Computed values

Ba₂MgAl₂As₄ (space group C2/m), (010) surface plane, 6.1 Å thick by r2SCAN (remark: doubtful: the cell's symmetry or starting geometry may have kept it from a lower structure) → surface energy 0.91 J m-2
Ba₂Sr₇ (space group P3̄m1), (0001) surface plane, 12.3 Å thick by WC (remark: doubtful: it includes the strain energy of another functional's geometry) → surface energy 0.65 J m-2
BaPdO₃ (space group P6₃mc), (101̄0) surface plane, 19.6 Å thick by HISS (remark: doubtful: it includes the strain energy of another functional's geometry) → surface energy 0.52 J m-2
VRh₃ (space group P6₃/mmc), (0001) surface plane, 6.4 Å thick by LDA (remark: doubtful: it includes the strain energy of another functional's geometry) → surface energy 2.93 J m-2
TaV5C4 (space group C2/m), (100) surface, 18.4 Å film by MACE-MPA-0 (machine-learned potential) → surface energy 2.21 J m-2
BaCeN₂ (space group P6₃/mmc), (112̄0) surface plane, 5.5 Å thick by MACE-MPA-0 (machine-learned potential) → surface energy 0.66 J m-2
HfTi3Bi2P2 (space group P3m1), (11-20) surface, 9.2 Å film by r²SCAN+D3(BJ)+SOC (remark: doubtful: it includes the strain energy of another functional's geometry) → surface energy 1.77 J m-2
Nb₅Pd₂ (space group I4/mmm), (100) surface plane, 8.2 Å thick by MS-PBEl (remark: doubtful: it includes the strain energy of another functional's geometry) → surface energy 2.43 J m-2